When Zr2PdAl3 (P63/mmc, hexagonal) is calculated with HSEsol+SOC, the density of states N(E) averaged over approximately E_F ± 0.4 eV is 0.682 states/eV per atom.
We ran LDA on a Hf_Nb center in NbCu2 (P6/mmm, hexagonal) (on 1 of 12 sublattice sites) (remark: doubtful) and found that its density of states N(E) averaged over approximately E_F ± 0.4 eV is 0.319 states/eV per atom.
We ran PBEsol on a Na_Ca center in CaCrMnP2 (I-4m2, tetragonal) (on 1 of 5 sublattice sites) and found that its density of states N(E) averaged over approximately E_F ± 0.4 eV is 0.673 states/eV per atom, its electron spin polarization in an energy window around E_F is -0.13 %, its net spin magnetisation per cell is 15.05 μB and its largest local magnetic moment (spin contribution) is 1.700 μB.
We ran GW (G0W0 from HSE06) on B4AsP3 (P-43m) and found that its calculated band-gap energy is 2.19 eV.
When TiIrPdCu (F-43m, cubic) is calculated with PBEsol, the density of states N(E) averaged over approximately E_F ± 0.2 eV is 0.324 states/eV per atom, the avg. Fermi velocity v_F is 3.917 10⁵ m/s, the second-order elastic constant C11 is 219.2 GPa, the second-order elastic constant C12 is 222.4 GPa and the second-order elastic constant C44 is 120.9 GPa.
When the (10-10) Zr2Fe3Si surface (P63/mmc, hexagonal) (film thickness 12.8 Å) is calculated with r²SCAN+rVV10, the magnetic moment is 0.89 μB per atom.
We ran HSE06 on a Pd_Sn center in chalcopyrite ZnSnP2 (on 1 of 8 sublattice sites) and found that its calculated width of the largest electronic gap close to E_F is 0.893 eV and its calculated gap between the highest occupied and lowest unoccupied levels is 0.000 eV. As measured, undoped ZnSnP2 (I-42d) has a band gap of 1.45 eV (298 K).
We ran HISS on the (110) ZrPdIn2 surface (P4/mmm, tetragonal) (film thickness 6.8 Å) (remark: doubtful) and found that its density of states N(E) averaged over approximately E_F ± 0.2 eV is 0.534 states/eV per atom.
When a Pb_Au center in SrAuP (P63/mmc, hexagonal) (on 1 of 8 sublattice sites) is calculated with mBEEF (remark: doubtful: it includes the strain energy of another functional's geometry), the substitution energy is 2.41 eV.
We ran N12 on a Va_Ga^{0} center in LaCuGa (P31m, trigonal) (27-atom simulation cell) and found that its density of states N(E) averaged over approximately E_F ± 0.4 eV is 0.723 states/eV per atom.
When WTi2IrO8 (Cmm2) is calculated with PBEsol+DMFT, the largest screened d-shell local moment in the paramagnetic phase is 0.051 μB and the largest instantaneous d-shell magnetic moment is 1.187 μB.
We ran r²SCAN on a neutral O interstitial in Zn4HfSnO8 (P2/m) (28-atom cell) and found that its maximum host-atom displacement is 0.299 Å.
We ran PET-OMAD-S (machine-learned potential) on V3SbRh12 (Im-3m, cubic) and found that its G_H is 142.2 GPa, its polycrystalline Young's modulus (Hill) is 358.2 GPa, its Γ-point frequency of the computational cell's topmost phonon branch is 252.0 cm-1, its energy of mixing ΔE_mix (reference states: VRh3 and SbRh3, both in space group Pm-3m) is -3.072 meV/atom, its polycrystalline Poisson's ratio ν (Hill average) is 0.259 and its polycrystalline longitudinal sound velocity is 6.169 km/s.
We ran r²SCAN on Co4Ni2Zn2C (P4/mmm, tetragonal) and found that its density of states N(E) averaged over approximately E_F ± 0.4 eV is 0.594 states/eV per atom, its electron spin polarization in an energy window around E_F is -50.94 % and its largest local magnetic moment (spin contribution) is 1.829 μB.
We ran PBEsol on RuCuAl3 (I4mm, tetragonal) and found that its density of states N(E) averaged over approximately E_F ± 0.4 eV is 0.320 states/eV per atom.
When NbFeCo4 (F-43m, cubic) is calculated with r²SCAN, the a-axis lattice constant is 6.626 Å.
We ran PET-OMAD-S (machine-learned potential) on the (100) surface of V7W2Mo2 (C2/m) (10.8 Å film) and found that its surface formation energy is 3.19 J/m^2.
When a H_O center (site 4 of 4) in Ba2ZnSi2O7 (C2/c, monoclinic) (on 1 of 14 sublattice sites) is calculated with r²SCAN, the net spin magnetisation per cell is 1 μB and the largest local magnetic moment (spin contribution) is 0.108 μB.
We ran r²SCAN on a Cs_Ba center in BaRhIrSn2 (I-4m2, tetragonal) (on 1 of 5 sublattice sites) and found that its substitution energy is 2.08 eV.
When SnSi5 (Cmc21) is calculated with r²SCAN+SOC, the density of states N(E) averaged over approximately E_F ± 0.4 eV is 0.046 states/eV per atom.
We ran SevenNet-l3i5 (machine-learned potential) on Ba3Sr2Pd (Immm, orthorhombic) and found that its compression modulus is 26 GPa.
When the (110) PaCl4 surface (I41/amd, tetragonal) (film thickness 11.7 Å) is calculated with HSE06, the largest local magnetic moment (spin contribution) is 0.912 μB.
We ran PBEsol on La2BiO2 (Fmmm, orthorhombic) and found that its a-axis lattice constant is 5.702 Å, its b lattice parameter is 5.696 Å, its c is 14.04 Å, its ρ is 7.555 g cm⁻³, its average nearest-neighbor distance is 2.612 Å and its average distance d_avg from La to the 4 nearest atoms is 2.350 Å.
When an O_N center in Mn3GaN (R-3m, rhombohedral) (on 1 of 7 sublattice sites) is calculated with HSE03, the net spin magnetisation per cell is 65.17 μB and the largest local magnetic moment (spin contribution) is 2.965 μB.
When the (110) Rh4Co surface (I4/m, tetragonal) (film thickness 12.5 Å) is calculated with vdW-DF-C09, the work function φ is 4.59 eV.
When Nb3Ir5 (Amm2, orthorhombic) is calculated with PBEsol, the compression modulus is 304 GPa.
We ran r²SCAN on CsRbCa2Bi2 (P4mm, tetragonal) and found that its a-axis lattice constant is 5.498 Å and its c is 8.819 Å.
We ran PBEsol on a thin (100)-oriented layer of CaPd4In2 (about 8 Å thick, orientation given in the ordered crystal's axes, with thallium in place of the outermost indium) and found that its work function φ is 4.24 eV.
When a Va_La^{0} center in LaCuCdAs2 (P3m1, trigonal) (45-atom simulation cell) is calculated with mBEEF, the calculated width of the largest electronic gap close to E_F is 0.532 eV and the calculated gap between the highest occupied and lowest unoccupied levels is 0.000 eV.
We ran rVV10 on Nb2MoReSe8 (Pmm2, orthorhombic) and found that its density of states N(E) averaged over approximately E_F ± 0.4 eV is 0.548 states/eV per atom.
When the (110) Cs2NaTiF6 surface (Fm-3m, cubic) (film thickness 12.3 Å) is calculated with LDA, the electron affinity is 2.23 eV.
When Nb3VGa2C2 (P3m1, trigonal) is calculated with r²SCAN+D3(BJ), the density of states N(E) averaged over approximately E_F ± 0.2 eV is 0.469 states/eV per atom.